Calculated properties

| Compound | System | Functional | Remark | Core-level C 1s binding-energy shift (relative to C bonded to 3 H and C in gaseous Ru(EtCp)(dmpd), 1.51 Å from its heavy neighbour) [eV] |
|---|---|---|---|---|
| hydroxylated (-111) surface of monoclinic HfO₂ with 2.3 terminal and 2.3 bridging OH groups per nm² | C atom (bonded to 3 H and C; one of 3 alike) of intact adsorbed (2,4-dimethylpentadienyl)(ethylcyclopentadienyl)ruthenium, coverage 0.76 per nm² | PBEsol ΔSCF on r2SCAN+rVV10 geometries | not checked against measurements | -0.34 |